First-principles data

1. Heusler FeCo₂In in Fm3̄m, no. 225: DFT (LDA) electronic DOS in a window of about ±0.2 eV centered on the Fermi energy 0.476 states/eV per atom, average band velocity magnitude at EF 4.138 10⁵ m/s, spin polarization near EF -8.56 %, maximum spin magnetic moment on a single atom 2.683 μ_B
2. C15 ZrCo₂, +1.6% strain applied along the [001] axis: TM electronic DOS in a window of about ±0.2 eV centered on the Fermi energy 1.272 states/eV per atom, strain-induced change in total energy 2.316 meV/atom, axial stress under uniaxial loading (tensile positive) 3.449 GPa
3. AlSb in P63/mmc, -1% biaxial strain in the (0001) plane: WC electronic DOS in a window of about ±0.2 eV centered on the Fermi energy 0.383 states/eV per atom, average band velocity magnitude at EF 7.642 10⁵ m/s
4. CaPd₃ZnAl in P2/m, no. 10: DFT-PBEsol electronic DOS in a window of about ±0.2 eV centered on the Fermi energy 0.363 states/eV per atom, VRH shear modulus G 47.16 GPa, polycrystalline Young's modulus (Hill) 124.2 GPa, ν_VRH 0.317, polycrystalline longitudinal sound velocity 4.920 km s⁻¹, transverse wave speed cT in a polycrystalline solid 2.545 km s⁻¹
5. TiCuAl2 in Fm-3m: DFT (r2SCAN) electronic DOS in a window of about ±0.2 eV centered on the Fermi energy 0.766 states/eV per atom, average band velocity magnitude at EF 3.052 10⁵ m/s
6. BaPtSb₂ in P2/m, no. 10, lattice fixed to that of BaPtAs₂: HISS+SOC electronic DOS in a window of about ±0.2 eV centered on the Fermi energy 0.116 states/eV per atom
7. Sn₂Si₃C₃ in Pm, no. 6: hybrid DFT (HSE06) electronic DOS in a window of about ±0.2 eV centered on the Fermi energy 0.158 states/eV per atom
8. Cr₃Ge in Pm3̄n, no. 223, (111) in-plane biaxial strain of -4.5%: WC electronic DOS in a window of about ±0.2 eV centered on the Fermi energy 0.729 states/eV per atom
9. Ba₃CaAu in Pm3̄m, no. 221: WC electronic DOS in a window of about ±0.2 eV centered on the Fermi energy 0.848 states/eV per atom
10. TiTe₃ (titanium tritelluride) in P2₁/m, no. 11, under 4 GPa: r²SCAN+rVV10 electronic DOS in a window of about ±0.2 eV centered on the Fermi energy 0.332 states/eV per atom
11. TiCoAl in I4mm, no. 107, -1.5% strain applied along the [001] axis: HISS electronic DOS in a window of about ±0.2 eV centered on the Fermi energy 0.533 states/eV per atom, average band velocity magnitude at EF 3.250 10⁵ m/s
12. TiNb₂Mo in Fm3̄m, no. 225: DFT (r2SCAN) electronic DOS in a window of about ±0.2 eV centered on the Fermi energy 1.454 states/eV per atom, average band velocity magnitude at EF 4.525 10⁵ m/s, VRH shear modulus G 39.61 GPa, polycrystalline Young's modulus (Hill) 110.7 GPa, c11 260.2 GPa, c12 140.8 GPa
13. TiPt₂Se₆ in P3̄m1, no. 164, under 8 GPa: WC electronic DOS in a window of about ±0.2 eV centered on the Fermi energy 0.291 states/eV per atom
14. CrFeSe2 in P-4m2: LDA+SOC (remark: not the ground state) electronic DOS in a window of about ±0.2 eV centered on the Fermi energy 0.605 states/eV per atom, maximum spin magnetic moment on a single atom 1.598 μ_B, largest single-atom μ_orb (magnitude) 0.057 μ_B
15. SrPdAs in P6₃/mmc, no. 194, lattice fixed to that of SrPdP: LDA (VWN) electronic DOS in a window of about ±0.2 eV centered on the Fermi energy 0.588 states/eV per atom
16. HfRhNiCu in Pmmm, no. 47, (001) in-plane biaxial strain of -1.6%: WC electronic DOS in a window of about ±0.2 eV centered on the Fermi energy 0.260 states/eV per atom, average band velocity magnitude at EF 3.048 10⁵ m/s, strain-induced change in total energy 7.508 meV/atom, average in-plane stress (tensile positive) -5.859 GPa